## AgCuTl2Cl6 (I4/mmm), (100)-oriented surface, slab thickness = 10.3 Å
GGA-PBEsol results
workfunction: 6.42 eV

## MgPtCu4 (F-43m)
rev-vdW-DF2 results
N(E) within ~0.4 eV of E_F: 0.353 states/eV per atom

## AuCoF6 (P-1), nanosheet, 1 monolayer
GGA-PBEsol results
maximum atom-resolved spin moment: 3.091 Bohr magnetons

## Cu4Cd2Si2Te3S5 (Pm)
LDA results
remark: doubtful: it includes the strain energy of another functional's geometry
formation energy referenced to the Pmn21 phases of Cu2CdSiS4 and Cu2CdSiTe4: 51.85 meV atom⁻¹

## BaMgAg (Pnma), (001)-oriented surface, slab thickness = 9.0 Å
HSE12s results
remark: doubtful
N(E) within ~0.2 eV of E_F: 0.677 states/eV per atom

## TiPtSi2 (Pmn2_1), (010)-oriented surface, slab thickness = 16.7 Å
BEEF-vdW results
N(E) within ~0.2 eV of E_F: 0.600 states/eV per atom

## Y4ScGa3C4O4 (Pm)
SevenNet-0 (machine-learned potential) results
shear sound speed (polycrystalline): 3.438 km/s
Debye temperature from elastic wave velocities: 470.2 K

## CsRhSe2 (P-3m1), (11-20)-oriented surface, slab thickness = 5.8 Å
r²SCAN results
surface energy per unit area: 0.52 J/m2

## SrAu2Al2 (I4/mmm)
r²SCAN results
mean atomic volume: 21.5 A^3/atom

## SiSn (P2/m), neutral silicon on the tin site (next to 4 Sn), cell size N_atoms = 24
HSE results
N(E) within ~0.4 eV of E_F: 0.066 states/eV per atom

## CrCo3 (Pm-3m), niobium atom occupying a chromium lattice site, site fraction 1/8
r²SCAN results
remark: doubtful
N(E) within ~0.4 eV of E_F: 0.956 states/eV per atom
spin polarisation near the Fermi level: -12.95 %
net μ_spin per cell: 38.94 Bohr magnetons
maximum atom-resolved spin moment: 2.990 Bohr magnetons

## Ca2Mg4Zn (R-3m), (0001) surface, 22.2 Å film
GGA-PBEsol results
workfunction: 3.83 eV